Relaxed structures from a DFT study of interstitial Pd in ScAl7N8 (Cm)

They can include metastable forms and reference structures, such as a clean host or a free molecule. Learned potentials proposed many of the starting structures, and made any amorphous part.

A periodic cell (Al28N32PdSc4, charge +4), relaxed in HSE06:
65
Lattice="-5.0116 6.3218 5.4805 5.0116 6.3218 -5.4805 -5.0257 6.3218 -5.484" pbc="T T T"
Al 0.112 11.105 -8.205
N -0.677 9.462 -7.505
N -0.543 12.632 -7.364
Al -2.434 12.674 -7.328
Al -2.726 9.5 -7.078
Al -4.74 15.827 -5.578
N -2.95 6.344 -5.496
Al -0.007 6.413 -5.481
N 1.94 6.453 -5.537
Sc -0.004 9.479 -5.512
N 2.064 9.504 -5.505
Al -0.083 12.507 -5.546
Sc -5.035 12.711 -5.464
N -2.911 12.659 -5.483
N -2.82 15.83 -5.503
Sc -5.017 18.93 -5.456
Al -5.043 9.506 -5.391
N -3.103 9.498 -5.331
Al 2.564 7.966 -4.553
Al -2.369 14.202 -4.56
Al -2.477 7.894 -4.488
N -0.599 7.87 -4.499
N -5.594 7.96 -4.517
N -5.599 11.04 -4.509
Al -2.486 11.087 -4.476
N -0.615 11.099 -4.498
N -5.673 17.182 -4.494
N -5.374 14.466 -4.444
N -3.035 4.736 -2.761
N 1.984 4.692 -2.767
Al -4.955 7.927 -2.758
Al 0.051 7.896 -2.751
N 1.954 7.886 -2.752
Al -4.952 11.068 -2.758
Al 0.063 11.083 -2.756
Al 0.019 4.779 -2.723
N -3.054 7.917 -2.684
N -3.046 11.058 -2.667
Al -4.786 14.174 -2.686
N -2.917 14.251 -2.744
N -5.607 9.497 -2.015
Al -2.475 6.326 -1.851
N -0.579 6.335 -1.912
Al -7.475 9.496 -1.942
Al -2.445 12.649 -1.852
N -0.562 12.639 -1.902
Al -2.383 3.197 -1.817
N -0.466 3.196 -1.798
Al -2.381 9.474 -1.819
N -0.465 9.494 -1.812
Al -7.413 12.63 -1.841
N -5.508 12.667 -1.844
N -3.121 6.219 -0.064
Sc -5.188 9.578 -0.081
N -2.996 9.479 0.062
Al -2.716 11.261 0.822
Al -2.457 4.735 0.927
Al -3.339 7.749 0.852
Al -7.402 11.142 0.936
N -5.35 7.79 0.957
N -5.515 11.231 0.985
Pd -1.733 9.361 1.755
N -3.052 4.78 2.731
N -3.041 7.938 2.746
Al -5.053 7.909 2.835

A periodic cell (Al28N32PdSc4, charge +3, net moment 1 μB), relaxed in HSE06:
65
Lattice="-5.0116 6.3218 5.4805 5.0116 6.3218 -5.4805 -5.0257 6.3218 -5.484" pbc="T T T"
Al 0.079 11.076 -8.226
N -0.678 9.437 -7.526
N -0.548 12.631 -7.386
Al -2.444 12.697 -7.335
Al -2.706 9.561 -7.16
Al -4.711 15.824 -5.582
N -2.96 6.354 -5.493
Al 0.016 6.402 -5.469
N 1.962 6.406 -5.495
Sc -0.012 9.476 -5.534
N 2.054 9.503 -5.495
Al -0.143 12.512 -5.549
N -2.846 12.648 -5.482
Sc -4.967 12.652 -5.504
N -2.778 15.865 -5.514
Al -5.029 9.504 -5.403
N -3.085 9.506 -5.38
Sc -5.027 18.919 -5.445
Al -2.476 7.908 -4.51
N -0.593 7.871 -4.506
N -5.598 7.966 -4.522
Al 2.556 7.961 -4.548
N -5.609 11.026 -4.504
Al -2.47 11.071 -4.479
N -0.606 11.085 -4.492
Al -2.449 14.218 -4.539
N -5.044 14.375 -4.497
N -5.67 17.159 -4.511
N -3.058 4.737 -2.756
Al -4.958 7.931 -2.766
Al -4.954 11.073 -2.76
Al 0.066 11.084 -2.751
Al 0.003 4.824 -2.71
N 1.907 4.807 -2.699
N -3.063 7.931 -2.705
Al 0.033 7.913 -2.747
N 1.943 7.921 -2.743
N -3.048 11.062 -2.675
Al -4.75 14.164 -2.689
N -2.876 14.248 -2.685
N -5.597 9.499 -2.015
N -0.634 6.371 -1.915
Al -7.462 9.517 -1.948
N -0.559 12.631 -1.892
Al -2.384 3.211 -1.802
N -0.479 3.219 -1.796
Al -2.511 6.341 -1.845
Al -2.401 9.478 -1.804
N -0.476 9.505 -1.808
Al -2.435 12.631 -1.819
Al -7.422 12.654 -1.837
N -5.503 12.668 -1.833
N -3.165 6.221 -0.062
Sc -5.226 9.582 -0.065
N -3.028 9.463 0.054
Al -2.468 4.746 0.923
Al -3.407 7.748 0.86
Al -7.408 11.163 0.946
Al -2.681 11.211 0.915
N -5.384 7.792 0.966
N -5.533 11.242 0.998
Pd -1.682 9.201 1.67
N -3.049 4.794 2.733
Al -5.083 7.917 2.846
N -3.075 7.931 2.751

A periodic cell (Al28N32PdSc4, charge +2, net moment 2 μB), relaxed in HSE06:
65
Lattice="-5.0116 6.3218 5.4805 5.0116 6.3218 -5.4805 -5.0257 6.3218 -5.484" pbc="T T T"
Al -0.076 11.144 -8.108
N -0.608 9.482 -7.396
Al -2.514 9.482 -7.279
Al -2.454 12.69 -7.266
N -0.544 12.698 -7.251
N -2.924 6.3 -5.453
N 1.987 6.366 -5.469
N 2.073 9.482 -5.465
Sc -4.998 12.69 -5.451
N -2.924 12.664 -5.453
Sc -4.999 18.919 -5.451
Al 0.072 6.364 -5.431
Al -4.982 9.483 -5.429
N -3.031 9.482 -5.443
Sc 0.014 9.483 -5.444
N -0.583 7.822 -4.484
Al -2.459 7.886 -4.549
Al 2.57 7.932 -4.521
N -5.59 7.964 -4.511
N -5.59 11.001 -4.51
Al -2.46 11.079 -4.549
N -0.583 11.143 -4.484
Al -2.235 14.11 -4.524
N -5.733 14.301 -4.441
N -5.733 17.307 -4.441
Pd -4.118 15.804 -4.09
Al -4.991 7.911 -2.756
N -3.103 7.869 -2.758
Al -4.991 11.054 -2.756
N -3.104 11.095 -2.758
N -3.074 4.721 -2.745
Al 0.019 7.892 -2.722
N 1.936 7.911 -2.704
Al 0.019 11.072 -2.722
N -3.074 14.244 -2.745
Al 0.067 4.773 -2.64
N 1.958 4.774 -2.634
Al -5.088 14.143 -2.627
N -5.562 9.482 -1.972
Al -2.593 9.482 -1.991
N -0.621 6.338 -1.888
Al -7.459 9.483 -1.85
N -0.659 9.482 -1.887
N -0.621 12.627 -1.888
Al -2.399 3.161 -1.773
N -0.506 3.16 -1.798
Al -2.495 6.337 -1.826
Al -7.466 12.596 -1.784
N -5.555 12.589 -1.77
Al -2.495 12.628 -1.827
Al -0.962 9.482 -0.08
Al -4.94 6.278 0.049
N -3.025 6.277 0.012
Sc -5.09 9.483 0.003
N -2.882 9.483 -0.021
N -7.481 9.482 0.051
Al -2.442 4.711 0.959
N -5.392 7.765 1.048
Al -2.642 7.825 1.022
Al -2.642 11.14 1.022
Al -7.247 11.176 0.956
N -5.392 11.199 1.048
N -3.075 4.733 2.776
Al -4.944 7.87 2.839
N -3.054 7.868 2.847

A periodic cell (Al28N32PdSc4, charge +1, net moment 1 μB), relaxed in HSE06:
65
Lattice="-5.0116 6.3218 5.4805 5.0116 6.3218 -5.4805 -5.0257 6.3218 -5.484" pbc="T T T"
Al 0.002 11.042 -8.154
N -0.619 9.483 -7.342
N -0.522 12.645 -7.279
Al -2.43 12.673 -7.258
Al -2.501 9.483 -7.248
N 2.082 9.482 -5.452
N -2.904 6.291 -5.44
Al 0.064 6.37 -5.44
N 1.979 6.358 -5.445
Al -4.991 9.482 -5.422
N -3.04 9.482 -5.414
Sc 0.022 9.483 -5.427
Sc -4.988 12.742 -5.424
N -2.903 12.673 -5.441
Sc -4.987 18.867 -5.426
Pd -4.145 15.785 -4.643
N -0.578 7.818 -4.473
N -5.588 7.941 -4.524
Al -2.453 7.879 -4.541
Al 2.572 7.924 -4.518
N -5.588 11.023 -4.524
Al -2.453 11.085 -4.541
N -0.578 11.148 -4.474
Al -2.232 14.108 -4.456
N -5.792 14.342 -4.417
N -5.784 17.266 -4.422
N -3.108 7.844 -2.762
Al -4.985 7.873 -2.768
Al -4.986 11.091 -2.768
N -3.109 11.122 -2.763
N -3.046 4.743 -2.697
Al 0.015 7.9 -2.71
N 1.95 7.915 -2.689
Al 0.015 11.066 -2.711
Al -5.014 14.243 -2.67
N -3.047 14.224 -2.701
Al 0.056 4.779 -2.611
N 1.937 4.766 -2.601
N -5.497 9.482 -2.018
Al -2.674 9.483 -2.024
N -0.61 6.356 -1.854
Al -7.394 9.483 -1.863
N -0.741 9.483 -1.942
N -0.612 12.61 -1.856
Al -2.422 3.162 -1.789
N -0.518 3.161 -1.785
Al -2.493 6.329 -1.799
Al -7.443 12.613 -1.776
N -5.534 12.64 -1.796
Al -2.494 12.637 -1.8
Al -1.082 9.483 -0.138
Al -4.946 6.273 0.038
N -3.032 6.286 0.036
N -7.327 9.485 0.031
Sc -5.139 9.485 0.004
N -2.943 9.484 -0.032
Al -2.44 4.719 0.962
Al -7.252 11.175 1.026
N -5.378 7.753 1.067
Al -2.681 7.834 1.054
Al -2.677 11.132 1.053
N -5.383 11.214 1.07
N -3.062 4.729 2.792
Al -4.955 7.865 2.869
N -3.076 7.877 2.882

A periodic cell (Al28N32PdSc4), relaxed in HSE06 with forces of up to 0.22 eV/Å left:
65
Lattice="-5.0116 6.3218 5.4805 5.0116 6.3218 -5.4805 -5.0257 6.3218 -5.484" pbc="T T T"
Al 0.061 11.067 -8.307
N -0.42 9.451 -7.555
Al -2.264 9.469 -7.515
Al 2.41 9.439 -7.422
Al -2.42 12.581 -7.304
N -0.517 12.601 -7.319
Al -2.508 15.769 -7.296
Pd -4.105 9.207 -6.13
N -2.891 6.318 -5.472
Sc -4.988 6.434 -5.481
Sc -0.141 9.44 -5.5
N 2.062 9.454 -5.469
Sc -4.989 12.473 -5.471
N -2.9 12.554 -5.477
Al -4.978 15.773 -5.485
N -3.033 15.764 -5.459
N -2.267 9.442 -5.437
N -5.554 14.225 -4.593
Al -2.463 14.16 -4.57
N -5.554 17.321 -4.59
Al -2.279 7.815 -4.509
Al -2.287 11.062 -4.517
N -0.369 7.7 -4.441
Al 2.27 7.735 -4.447
N -5.89 7.885 -4.373
N -5.906 11.052 -4.364
N -0.371 11.181 -4.448
N -3.078 4.732 -2.777
N 1.999 4.728 -2.804
N -3.078 7.87 -2.776
N -3.084 11.013 -2.783
Al -4.961 14.151 -2.824
N -3.089 14.151 -2.779
Al 0.034 4.698 -2.738
Al -5.016 7.891 -2.741
Al -5.02 11.01 -2.736
Al 0.029 7.819 -2.641
N 1.898 7.835 -2.606
Al 0.022 11.06 -2.643
N -0.713 3.115 -1.911
N -0.626 6.24 -1.895
Al -2.508 6.285 -1.861
N -5.627 9.45 -1.915
Al -2.452 9.444 -1.872
Al -2.515 12.598 -1.864
N -0.637 12.634 -1.904
N -0.55 9.44 -1.837
Al -7.431 12.635 -1.82
N -5.527 12.618 -1.828
Al -4.987 6.339 -0.007
N -3.083 6.355 -0.048
Sc -4.985 9.443 0.003
N -2.92 9.45 -0.043
Al -4.981 12.545 0.003
N -3.075 12.547 -0.044
Al -1.076 3.162 0.236
Al -2.41 7.879 0.863
Al -7.466 11.042 0.913
Al -2.41 11.02 0.865
Al -2.765 4.854 1.041
N -5.601 7.793 0.97
N -5.591 11.086 0.981
Al -4.986 7.845 2.726
N -3.002 7.848 2.67
N -3.121 4.736 2.88

A periodic cell (Al28N32PdSc4, charge -1, net moment 1 μB), relaxed in HSE06:
65
Lattice="-5.0116 6.3218 5.4805 5.0116 6.3218 -5.4805 -5.0257 6.3218 -5.484" pbc="T T T"
Al 0.063 11.057 -8.321
N -0.447 9.447 -7.592
Al -2.295 9.492 -7.505
Al 2.514 9.449 -7.421
Al -2.415 12.597 -7.305
N -0.505 12.562 -7.272
Al -2.511 15.766 -7.283
Pd -4.189 9.181 -6.113
Sc -4.978 6.54 -5.473
N 2.126 9.428 -5.461
N -2.236 9.508 -5.527
Sc -0.12 9.461 -5.537
Sc -4.998 12.435 -5.485
N -2.914 12.557 -5.475
Al -4.968 15.782 -5.481
N -3.023 15.767 -5.45
Al -2.364 7.88 -4.57
N -5.54 14.213 -4.612
Al -2.456 14.157 -4.569
N -5.535 17.336 -4.61
N -0.376 7.739 -4.455
Al -2.279 11.07 -4.533
Al 2.148 7.693 -4.412
N -0.361 11.169 -4.432
N -5.885 11.027 -4.325
N -6.058 7.699 -4.18
N -3.079 4.732 -2.775
Al 0.059 4.733 -2.797
N 2.015 4.763 -2.828
N -3.068 7.875 -2.767
N -3.07 11.013 -2.786
Al -4.946 14.167 -2.839
N -3.074 14.163 -2.777
Al -5.009 7.85 -2.684
Al -4.998 11.015 -2.712
Al -0.021 7.841 -2.634
N 1.83 7.849 -2.55
Al 0.028 11.065 -2.632
N -0.657 3.154 -2.154
N -0.634 6.243 -1.912
Al -2.504 6.277 -1.871
N -5.617 9.443 -1.898
Al -2.46 9.452 -1.857
N -5.531 12.635 -1.857
Al -2.509 12.61 -1.866
N -0.636 12.638 -1.907
N -0.568 9.458 -1.821
Al -7.432 12.638 -1.833
N -3.12 12.538 -0.071
Al -4.96 6.314 0.006
N -3.056 6.338 -0.044
Sc -4.988 9.448 0.037
N -2.92 9.452 -0.029
N -7.874 12.632 -0.009
Al -5.02 12.576 -0.032
Al -1.024 3.012 0.504
Al -2.39 11.047 0.849
N -5.595 7.759 0.942
Al -2.397 7.876 0.862
Al -7.464 11.053 0.914
N -5.595 11.13 0.935
Al -2.729 4.827 1.03
Al -4.972 7.849 2.708
N -2.996 7.85 2.66
N -3.114 4.729 2.873

A periodic cell (Al28N32PdSc4, charge -2), relaxed in HSE06 with forces of up to 0.28 eV/Å left:
65
Lattice="-5.0116 6.3218 5.4805 5.0116 6.3218 -5.4805 -5.0257 6.3218 -5.484" pbc="T T T"
Al -0.065 11.027 -8.106
N -0.642 9.412 -7.395
Al -2.505 9.443 -7.346
Al -2.473 12.629 -7.322
N -0.588 12.645 -7.288
Al -2.508 15.782 -7.35
N -3.151 15.698 -5.577
Sc 0.023 9.263 -5.488
N 2.108 9.411 -5.475
Al -4.945 9.472 -5.461
N -3.044 9.498 -5.515
N -2.932 12.627 -5.494
Sc -5.004 12.624 -5.416
Al -1.005 6.073 -4.851
Al -2.395 11.045 -4.613
N -0.512 11.049 -4.624
Al -2.386 14.239 -4.632
N -5.603 14.337 -4.581
Al 2.758 7.928 -4.539
Al -2.71 7.978 -4.454
N -5.592 10.911 -4.546
N -5.349 17.257 -4.462
N -5.363 8.013 -4.417
N -0.858 7.852 -4.321
N 1.954 7.862 -2.788
Al -4.968 11.032 -2.767
N -2.999 11.022 -2.82
Al 0.081 11.02 -2.848
Al -4.944 14.258 -2.84
N -3 14.279 -2.834
Al 0.021 4.679 -2.68
N 1.972 4.722 -2.733
Al 0.028 7.854 -2.715
Al -4.985 7.919 -2.621
N -3.114 7.895 -2.606
N -3.238 4.719 -2.501
N -5.635 12.682 -2.286
N -0.448 12.61 -2.135
Al -2.306 12.679 -2.013
N -0.592 6.28 -1.89
N -5.65 9.489 -1.906
N -0.513 9.486 -1.878
Al -7.441 12.622 -1.931
N -0.473 3.067 -1.76
Al -2.387 3.151 -1.84
Al -2.506 6.293 -1.787
Al -2.416 9.489 -1.83
Pd -4.21 12.298 -0.568
Al -0.024 9.45 -0.057
Sc -0.102 12.647 -0.073
N -2.182 12.736 -0.099
Al -4.953 6.31 0.007
N -3.005 6.3 0.048
N -2.854 9.478 -0.009
Sc -4.996 9.757 0.031
N -7.876 12.584 0.03
Al -2.437 4.682 0.92
N -5.521 7.856 0.87
Al -2.441 7.916 0.925
Al -2.488 11.12 0.876
Al -7.98 10.845 1.09
N -6.174 10.731 1.414
Al -4.937 7.896 2.639
N -3.055 4.696 2.713
N -3.067 7.898 2.72

A periodic cell (Al28N32PdSc4, charge -3, net moment 1 μB), relaxed in HSE06:
65
Lattice="-5.0116 6.3218 5.4805 5.0116 6.3218 -5.4805 -5.0257 6.3218 -5.484" pbc="T T T"
Al 0.014 11.032 -8.087
Al -2.517 9.467 -7.372
N -0.666 9.458 -7.415
Al -2.498 15.763 -7.389
Al -2.497 12.609 -7.316
N -0.602 12.622 -7.278
N -3.017 15.68 -5.595
Sc 0.031 9.119 -5.502
Al -4.954 9.418 -5.492
N -3.057 9.494 -5.537
N -2.946 12.6 -5.484
Al -4.926 15.806 -5.523
N 2.129 9.38 -5.448
Sc -5.031 12.634 -5.267
Al -1.004 6.206 -4.804
Al 2.716 7.843 -4.579
N -5.589 10.829 -4.586
Al -2.365 11.015 -4.634
N -0.488 11.022 -4.638
Al -2.366 14.199 -4.642
N -5.602 14.439 -4.58
N -5.359 7.956 -4.433
Al -2.766 7.994 -4.428
N -4.933 17.276 -4.439
N -0.95 7.937 -4.153
Al 0.085 11.008 -2.863
N -2.972 14.261 -2.85
N 1.886 4.742 -2.761
N 1.949 7.837 -2.793
Al -4.93 10.97 -2.821
N -2.971 10.985 -2.843
Al -4.934 14.287 -2.811
Al -0.049 4.692 -2.601
Al -5.003 7.882 -2.626
N -3.147 7.884 -2.554
Al 0.022 7.874 -2.625
N -5.651 12.63 -2.59
N -3.155 4.715 -2.412
N -0.439 12.605 -2.161
N -5.655 9.471 -1.959
Al -7.396 12.628 -1.962
Al -2.29 12.625 -2.02
N -0.492 3.036 -1.783
Al -2.398 3.111 -1.797
N -0.574 6.303 -1.781
Al -2.422 9.486 -1.789
N -0.504 9.521 -1.811
Al -2.479 6.305 -1.727
Pd -4.37 12.543 -0.718
N -2.135 12.614 -0.115
Sc -0.054 12.595 -0.088
Al -4.931 6.284 0.017
N -2.957 9.51 0.014
Sc -5.126 9.753 -0.005
N -7.832 12.654 -0.021
N -2.982 6.314 0.097
Al -2.945 11.22 0.795
Al -2.427 4.655 0.927
N -5.506 7.845 0.859
Al -2.437 7.973 0.936
Al -7.981 10.891 1.105
N -6.142 10.855 1.408
Al -4.924 7.884 2.626
N -3.055 4.684 2.715
N -3.06 7.912 2.719

A periodic cell (Al28N32PdSc4, charge -4), relaxed in HSE06:
65
Lattice="-5.0116 6.3218 5.4805 5.0116 6.3218 -5.4805 -5.0257 6.3218 -5.484" pbc="T T T"
Al 0.006 11.039 -8.088
Al -2.515 9.472 -7.364
N -0.684 9.492 -7.419
Al -2.5 15.768 -7.382
Al -2.501 12.608 -7.296
N -0.6 12.637 -7.274
N -3.024 15.694 -5.604
Sc 0.034 9.096 -5.534
Al -4.925 9.386 -5.523
N -3.036 9.479 -5.524
N -2.965 12.605 -5.472
Al -4.927 15.811 -5.522
N 2.134 9.391 -5.434
Sc -5.08 12.643 -5.172
Al -1.058 6.185 -4.951
Al -2.369 14.209 -4.659
Al 2.748 7.871 -4.556
N -5.562 10.756 -4.617
Al -2.387 11.026 -4.623
N -0.514 11.025 -4.635
N -5.565 14.489 -4.537
N -5.347 7.948 -4.427
Al -2.738 7.982 -4.427
N -4.933 17.293 -4.442
N -0.913 7.871 -4.169
Al 0.065 11.004 -2.869
N -5.822 12.589 -2.94
N -2.929 14.282 -2.88
N 1.952 7.835 -2.783
Al -4.964 10.986 -2.831
N -3 10.999 -2.815
N 1.891 4.745 -2.74
Al -4.928 14.194 -2.656
Al -0.057 4.722 -2.621
Al -4.992 7.894 -2.62
N -3.135 7.885 -2.565
Al 0.015 7.855 -2.617
N -3.161 4.717 -2.408
N -0.462 12.605 -2.161
Al -7.401 12.629 -2.01
Al -2.317 12.658 -2.02
N -5.649 9.482 -1.942
N -0.491 3.047 -1.805
Al -2.402 3.11 -1.789
Al -2.422 9.481 -1.782
N -0.514 9.516 -1.821
Al -2.467 6.302 -1.721
N -0.573 6.303 -1.749
Pd -4.229 12.644 -0.576
N -2.136 12.617 -0.066
Sc -0.061 12.597 -0.092
N -7.877 12.664 -0.055
Al -4.927 6.282 0.021
N -2.918 9.464 0.014
Sc -5.091 9.78 0.014
N -2.978 6.309 0.099
N -5.501 7.854 0.839
Al -2.881 11.15 0.823
Al -2.385 4.67 0.955
Al -2.381 7.945 0.974
Al -7.995 10.882 1.114
N -6.164 10.889 1.387
Al -4.947 7.888 2.612
N -3.088 4.665 2.719
N -3.089 7.929 2.728

A periodic cell (Al28N32PdSc4, charge -2, net moment 2 μB), relaxed in HSE06:
65
Lattice="-5.0116 6.3218 5.4805 5.0116 6.3218 -5.4805 -5.0257 6.3218 -5.484" pbc="T T T"
Al -0.02 10.998 -8.1
N -0.65 9.411 -7.386
Al -2.515 15.783 -7.35
Al -2.516 9.443 -7.349
Al -2.468 12.613 -7.341
N -0.582 12.613 -7.297
N -2.898 6.292 -5.455
Sc 0.061 9.154 -5.487
N 2.173 9.436 -5.478
Al -5.013 9.483 -5.488
N -3.111 9.515 -5.547
N -2.911 12.613 -5.511
Al -5.012 15.743 -5.489
N -3.111 15.711 -5.548
Sc -4.979 12.613 -5.424
Al -1.042 6.29 -4.889
Al 2.668 7.87 -4.581
Al -2.373 11.014 -4.642
N -0.495 11.034 -4.627
Al -2.373 14.213 -4.642
N -5.583 10.93 -4.526
N -5.583 14.297 -4.527
N -5.383 8 -4.438
Al -2.848 8.025 -4.423
N -5.377 17.226 -4.438
N -1.017 7.984 -4.203
Al 0.071 11.005 -2.852
N 1.951 4.721 -2.778
N 1.95 7.861 -2.778
Al -4.938 11.017 -2.756
N -2.976 10.987 -2.847
Al -4.938 14.21 -2.757
N -2.976 14.24 -2.847
Al 0.013 4.709 -2.692
Al 0.014 7.874 -2.692
N -3.177 4.694 -2.558
Al -5.032 7.907 -2.621
N -3.176 7.889 -2.559
N -5.677 12.614 -2.197
N -0.439 12.613 -2.132
Al -2.298 12.613 -2.028
N -0.597 6.291 -1.88
N -5.662 9.494 -1.905
Al -7.502 12.614 -1.931
Al -2.403 3.114 -1.828
N -0.498 3.092 -1.819
Al -2.51 6.292 -1.787
Al -2.403 9.469 -1.828
N -0.498 9.491 -1.819
Pd -4.219 12.614 -0.582
N -2.191 12.612 -0.085
Sc -0.114 12.614 -0.068
Al -4.953 6.292 0.009
N -3.005 6.292 0.046
N -2.839 9.469 0.003
Sc -4.952 9.75 -0.006
Al -2.43 4.686 0.927
N -5.507 7.87 0.853
Al -2.43 7.896 0.927
Al -2.342 11.034 0.9
Al -7.864 10.88 1.057
N -6.032 10.918 1.279
Al -4.941 7.899 2.628
N -3.07 4.689 2.712
N -3.07 7.895 2.712

A periodic cell (Al28N32PdSc4, charge +4), relaxed in DD-RSH-CAM with forces of up to 0.13 eV/Å left:
65
Lattice="-5.0116 6.3218 5.4805 5.0116 6.3218 -5.4805 -5.0257 6.3218 -5.484" pbc="T T T"
Al 0.111 11.105 -8.205
N -0.678 9.462 -7.511
N -0.542 12.632 -7.362
Al -2.431 12.677 -7.327
Al -2.726 9.501 -7.086
Al -4.743 15.828 -5.577
N -2.95 6.343 -5.496
Al -0.006 6.409 -5.477
N 1.943 6.445 -5.534
Sc -0.004 9.479 -5.512
N 2.065 9.503 -5.505
Al -0.083 12.509 -5.544
Sc -5.036 12.711 -5.464
N -2.912 12.661 -5.481
N -2.823 15.829 -5.502
Sc -5.018 18.931 -5.458
Al -5.042 9.505 -5.392
N -3.099 9.498 -5.339
Al 2.565 7.965 -4.554
Al -2.371 14.202 -4.557
Al -2.474 7.895 -4.49
N -0.598 7.867 -4.499
N -5.594 7.963 -4.516
N -5.6 11.037 -4.509
Al -2.483 11.086 -4.478
N -0.615 11.101 -4.499
N -5.673 17.178 -4.49
N -5.372 14.472 -4.44
N -3.038 4.737 -2.76
N 1.983 4.693 -2.767
Al -4.957 7.931 -2.759
Al 0.051 7.894 -2.752
N 1.954 7.888 -2.753
Al -4.953 11.065 -2.76
Al 0.062 11.086 -2.758
Al 0.018 4.782 -2.723
N -3.055 7.918 -2.686
N -3.047 11.058 -2.67
Al -4.788 14.175 -2.686
N -2.921 14.25 -2.742
N -5.608 9.497 -2.014
Al -2.477 6.328 -1.851
N -0.583 6.336 -1.912
Al -7.474 9.497 -1.941
Al -2.446 12.648 -1.852
N -0.565 12.64 -1.905
Al -2.383 3.196 -1.817
N -0.468 3.195 -1.801
Al -2.381 9.473 -1.819
N -0.465 9.494 -1.813
Al -7.41 12.629 -1.84
N -5.506 12.667 -1.843
N -3.123 6.222 -0.062
Sc -5.188 9.579 -0.079
N -2.993 9.476 0.067
Al -2.713 11.256 0.827
Al -2.457 4.734 0.927
Al -3.34 7.749 0.855
Al -7.402 11.143 0.937
N -5.348 7.791 0.957
N -5.518 11.231 0.987
Pd -1.727 9.36 1.753
N -3.052 4.78 2.73
N -3.037 7.94 2.742
Al -5.052 7.908 2.833

A periodic cell (Al28N32PdSc4, charge +3, net moment 1 μB), relaxed in DD-RSH-CAM:
65
Lattice="-5.0116 6.3218 5.4805 5.0116 6.3218 -5.4805 -5.0257 6.3218 -5.484" pbc="T T T"
Al 0.08 11.076 -8.226
N -0.678 9.439 -7.528
N -0.549 12.631 -7.384
Al -2.442 12.698 -7.334
Al -2.706 9.562 -7.162
Al -4.715 15.823 -5.578
N -2.959 6.353 -5.493
Al 0.015 6.4 -5.465
N 1.964 6.403 -5.494
Sc -0.012 9.475 -5.533
N 2.056 9.502 -5.495
Al -0.141 12.513 -5.547
Sc -4.967 12.65 -5.505
N -2.847 12.649 -5.48
N -2.782 15.864 -5.512
Al -5.029 9.502 -5.402
N -3.084 9.506 -5.384
Sc -5.027 18.919 -5.448
Al -2.473 7.907 -4.51
N -0.593 7.869 -4.505
N -5.599 7.968 -4.521
Al 2.558 7.961 -4.549
N -5.609 11.023 -4.505
Al -2.467 11.071 -4.48
N -0.606 11.087 -4.493
Al -2.448 14.217 -4.538
N -5.048 14.375 -4.496
N -5.669 17.159 -4.507
N -3.058 4.738 -2.755
Al -4.959 7.933 -2.766
Al -4.955 11.07 -2.761
Al 0.064 11.086 -2.753
Al 0.002 4.825 -2.712
N 1.905 4.808 -2.699
N -3.065 7.931 -2.705
Al 0.033 7.911 -2.748
N 1.943 7.921 -2.744
N -3.049 11.061 -2.676
Al -4.754 14.167 -2.691
N -2.882 14.247 -2.686
N -5.599 9.5 -2.015
N -0.635 6.37 -1.916
Al -7.463 9.517 -1.947
N -0.563 12.633 -1.896
Al -2.384 3.209 -1.803
N -0.48 3.216 -1.798
Al -2.512 6.342 -1.845
Al -2.399 9.477 -1.803
N -0.474 9.505 -1.808
Al -2.438 12.631 -1.822
Al -7.419 12.654 -1.838
N -5.501 12.668 -1.834
N -3.164 6.224 -0.06
Sc -5.225 9.583 -0.064
N -3.025 9.46 0.059
Al -2.467 4.745 0.923
Al -3.407 7.748 0.861
Al -7.408 11.163 0.946
Al -2.678 11.21 0.917
N -5.38 7.792 0.966
N -5.536 11.242 0.999
Pd -1.684 9.211 1.675
N -3.05 4.794 2.732
N -3.071 7.934 2.746
Al -5.08 7.915 2.844

A periodic cell (Al28N32PdSc4, charge +2, net moment 2 μB), relaxed in DD-RSH-CAM with forces of up to 0.14 eV/Å left:
65
Lattice="-5.0116 6.3218 5.4805 5.0116 6.3218 -5.4805 -5.0257 6.3218 -5.484" pbc="T T T"
Al -0.082 11.151 -8.112
N -0.606 9.482 -7.408
Al -2.514 9.482 -7.283
Al -2.454 12.691 -7.263
N -0.545 12.698 -7.251
N -2.924 6.301 -5.451
N 1.986 6.368 -5.467
N 2.073 9.482 -5.466
Sc -5 12.686 -5.455
N -2.924 12.663 -5.452
Sc -5 18.922 -5.455
Al 0.072 6.363 -5.427
Al -4.982 9.483 -5.428
N -3.028 9.482 -5.446
Sc 0.015 9.483 -5.45
N -0.581 7.823 -4.484
Al -2.456 7.887 -4.548
Al 2.571 7.935 -4.52
N -5.591 7.966 -4.509
N -5.591 10.999 -4.508
Al -2.457 11.079 -4.548
N -0.582 11.141 -4.485
Al -2.236 14.11 -4.526
N -5.728 14.302 -4.448
N -5.728 17.306 -4.448
Pd -4.118 15.804 -4.058
Al -4.99 7.915 -2.756
N -3.104 7.871 -2.758
Al -4.991 11.049 -2.755
N -3.105 11.093 -2.758
N -3.076 4.72 -2.747
Al 0.017 7.892 -2.722
N 1.936 7.912 -2.702
Al 0.017 11.073 -2.722
N -3.076 14.246 -2.747
Al 0.068 4.775 -2.647
N 1.958 4.776 -2.636
Al -5.094 14.136 -2.631
N -5.562 9.482 -1.97
Al -2.589 9.482 -1.992
N -0.623 6.337 -1.892
N -0.661 9.482 -1.88
N -0.622 12.628 -1.892
Al -2.394 3.161 -1.772
N -0.503 3.16 -1.801
Al -2.496 6.337 -1.827
Al -7.457 9.483 -1.844
Al -7.465 12.595 -1.782
N -5.556 12.588 -1.77
Al -2.495 12.627 -1.828
Al -0.968 9.482 -0.075
N -3.026 6.275 0.014
Sc -5.093 9.483 0.006
N -2.877 9.483 -0.018
Al -4.94 6.279 0.053
N -7.486 9.482 0.06
Al -2.441 4.707 0.96
N -5.399 7.762 1.046
Al -2.634 7.821 1.023
Al -2.634 11.144 1.023
Al -7.248 11.176 0.954
N -5.399 11.202 1.047
N -3.076 4.732 2.778
Al -4.943 7.867 2.833
N -3.053 7.866 2.845
